DFT results

SrCaGaSi in Amm2, point defect Si_Ga^{0}, relative to the pure elements, supercell of 28 atoms by r²SCAN+SOC (remark: doubtful: it includes the strain energy of another functional's geometry) => defect formation energy -0.06 eV
Pt7Cu in Fm-3m, Pb substituting for Cu, 1 in 4 by HSE => N(E) within ~0.4 eV of E_F 0.850 states/eV per atom
La3Rh2NiSn3 in P-62m by HSE => N(E) within ~0.2 eV of E_F 0.426 states/eV per atom
Y2GeCl2 in R-3m, sheet, 1 layer by vdW-DF2 => ionization energy 4.78 eV
Sr2Ca2La4In7Sn in Cm, mid pair by HSE => N(E) within ~0.4 eV of E_F 0.528 states/eV per atom
PbCdBr2I2 in C2/m, nanosheet, 2 layers thick by r²SCAN+rVV10 => electron affinity χ 3.68 eV
Ba2CuBiO6 in I4/mmm, point defect V_Bi^{0}, 40-atom host supercell by revTPSS (remark: doubtful: the moment doesn't fit the electron count, so bands are partly filled on this k-mesh) => total magnetic moment per cell 2.411 μ_B, highest spin magnetic moment among all atomic sites 0.318 μ_B
Li2RaGeSe4(100) in I-42m, thickness t = 3.5 Å by GGA-PBEsol => γ_surf 0.40 J/m^2
HBiSe2O6 in Cmc21, Mg substituting for Bi, 1 in 4 by r²SCAN+D3(BJ) => total magnetic moment per cell 1 μ_B, highest spin magnetic moment among all atomic sites 0.194 μ_B
La5Pt2Sn in Fmmm, neutral La-on-Pt antisite (site 1 of 2), 32-atom cell, from the pure elements by GGA-PBEsol => defect formation energy 2.99 eV
BaSrSO in I-4m2 by r²SCAN => electron band mass 0.48 m_e
InAu2Sb in R-3m by vdW-DF3-opt2 => N(E) within ~0.2 eV of E_F 0.454 states/eV per atom, avg. Fermi velocity v_F 10.72 10⁵ m/s